B2S3 [C2] (start: HSE06) was studied in G0W0@HSE06, where its min. E_g^dir (G0W0, HSE06 start) equals 4.91 eV and its G0W0 offset of the lowest direct gap above the band gap (HSE06 starting point) equals 0.10 eV.

Na2CdZnBr4 [No. 121] was studied in G0W0@HSE06, where its min. E_g^dir (G0W0, HSE06 start) equals 4.62 eV and its G0W0 offset of the lowest direct gap above the band gap (HSE06 starting point) equals 0.72 eV.